single Mo atom on freestanding 1T-PtS₂ monolayer with one S vacancy in the top S layer, as adsorbed, incident from above, supercell with 47 atoms in the sheet | HSE06+rVV10 on r²SCAN+rVV10 geometries | highest occupied eigenvalue aligned to the electrostatic vacuum potential on the atom's side -6.60 eV | lowest unoccupied eigenvalue aligned to the electrostatic vacuum potential on the atom's side -5.00 eV
Al adatom on free-standing 1L 1H-MoTe₂ with one top-face Te atom exchanged for O, as adsorbed, incident from above, supercell with 63 atoms in the sheet | HSE06+rVV10 on r²SCAN+rVV10 geometries | highest occupied eigenvalue aligned to the electrostatic vacuum potential on the atom's side -4.76 eV | lowest unoccupied eigenvalue aligned to the electrostatic vacuum potential on the atom's side -3.87 eV
Cs single atom on defective free-standing 1H-WSe₂ monolayer with one missing W atom, as adsorbed, incident from above, supercell with 80 atoms in the sheet | HSE06+rVV10 on r²SCAN+rVV10 geometries | highest occupied eigenvalue aligned to the electrostatic vacuum potential on the atom's side -4.22 eV | lowest unoccupied eigenvalue aligned to the electrostatic vacuum potential on the atom's side -3.53 eV
single K atom on free-standing monolayer 1H-WSe₂ with a V_WSe6 vacancy complex (one W and its six Se neighbours missing), adsorption site, 74-atom periodic sheet | HSE06+rVV10 on r²SCAN+rVV10 geometries | highest occupied eigenvalue aligned to the electrostatic vacuum potential on the atom's side -5.18 eV | lowest unoccupied eigenvalue aligned to the electrostatic vacuum potential on the atom's side -4.54 eV
one Au atom on unsupported monolayer hexagonal BN containing a Stone-Wales defect, as adsorbed, incident from above, supercell with 72 atoms in the sheet | HSE06+rVV10 on r²SCAN+rVV10 geometries (remark: the atom heals the defect) | highest occupied eigenvalue aligned to the electrostatic vacuum potential on the atom's side -4.97 eV | lowest unoccupied eigenvalue aligned to the electrostatic vacuum potential on the atom's side -3.33 eV
single Ga atom on freestanding monolayer h-BN with a single B vacancy whose 3 rim atoms are exchanged for O, adsorption site, 71-atom periodic sheet | r²SCAN+rVV10 | highest occupied eigenvalue aligned to the electrostatic vacuum potential on the atom's side -2.72 eV | lowest unoccupied eigenvalue aligned to the electrostatic vacuum potential on the atom's side -1.89 eV
Ta single atom + V_Se(top) + V_Se(bottom), same column, in free-standing 1H-WSe₂ monolayer, adsorption site, 79-atom periodic sheet | r²SCAN+rVV10 | highest occupied eigenvalue aligned to the electrostatic vacuum potential on the atom's side -4.44 eV | lowest unoccupied eigenvalue aligned to the electrostatic vacuum potential on the atom's side -3.95 eV
Bi single atom on defective free-standing 1H-MoTe₂ monolayer with one missing Mo atom, adsorption site, 62-atom periodic sheet | HSE06+rVV10 on r²SCAN+rVV10 geometries | highest occupied eigenvalue aligned to the electrostatic vacuum potential on the atom's side -4.89 eV | lowest unoccupied eigenvalue aligned to the electrostatic vacuum potential on the atom's side -4.08 eV
single W atom on free-standing 1L 1H-MoS₂ with one S vacancy in the upper face at ε = +4% (biaxial tension), as adsorbed, incident from above, supercell with 80 atoms in the sheet | HSE06+rVV10 on r²SCAN+rVV10 geometries | highest occupied eigenvalue aligned to the electrostatic vacuum potential on the atom's side -6.02 eV | lowest unoccupied eigenvalue aligned to the electrostatic vacuum potential on the atom's side -5.02 eV
W adatom on a free-standing h-BN monolayer with a 21.8° 5-7 grain boundary with B-B bonds, as adsorbed, incident from above, supercell with 96 atoms in the sheet | r²SCAN+rVV10 (remark: the cell has a second, opposite boundary) | highest occupied eigenvalue aligned to the electrostatic vacuum potential on the atom's side -4.23 eV | lowest unoccupied eigenvalue aligned to the electrostatic vacuum potential on the atom's side -2.63 eV
one Rh atom on a free-standing InSe monolayer missing one Se atom from its upper face, as adsorbed, incident from above, supercell with 63 atoms in the sheet | r²SCAN+rVV10 | highest occupied eigenvalue aligned to the electrostatic vacuum potential on the atom's side -6.03 eV | lowest unoccupied eigenvalue aligned to the electrostatic vacuum potential on the atom's side -5.44 eV
one Rh atom on free-standing monolayer 1H-MoS2 with two S vacancies, one in each face and as close as they can be, at 4% biaxial tension, where it lands, in a periodic sheet of 79 atoms | r²SCAN+rVV10 | highest occupied eigenvalue aligned to the electrostatic vacuum potential on the atom's side -5.74 eV | lowest unoccupied eigenvalue aligned to the electrostatic vacuum potential on the atom's side -5.14 eV
one Ir atom on free-standing monolayer 1H-MoS2 with two neighbouring S vacancies in the upper face, where it lands from above, in a periodic sheet of 79 atoms | r²SCAN+rVV10 | highest occupied eigenvalue aligned to the electrostatic vacuum potential on the atom's side -5.63 eV | lowest unoccupied eigenvalue aligned to the electrostatic vacuum potential on the atom's side -5.09 eV
isolated Mo atom on a suspended pristine 1H-MoSe₂ monolayer, adsorption site, 81-atom periodic sheet | HSE06+rVV10 on r²SCAN+rVV10 geometries | highest occupied eigenvalue aligned to the electrostatic vacuum potential on the atom's side -4.31 eV | lowest unoccupied eigenvalue aligned to the electrostatic vacuum potential on the atom's side -3.76 eV
Sc adatom on a free-standing h-BN monolayer with a 21.8° 5-7 grain boundary with B-B bonds, as adsorbed, incident from above, supercell with 96 atoms in the sheet | HSE06+rVV10 on r²SCAN+rVV10 geometries (remark: the cell has a second, opposite boundary) | highest occupied eigenvalue aligned to the electrostatic vacuum potential on the atom's side -3.59 eV | lowest unoccupied eigenvalue aligned to the electrostatic vacuum potential on the atom's side -2.24 eV
isolated Hf atom on a suspended pristine 1H-WSe₂ monolayer, adsorption site, 81-atom periodic sheet | HSE06+rVV10 on r²SCAN+rVV10 geometries | highest occupied eigenvalue aligned to the electrostatic vacuum potential on the atom's side -3.98 eV | lowest unoccupied eigenvalue aligned to the electrostatic vacuum potential on the atom's side -3.40 eV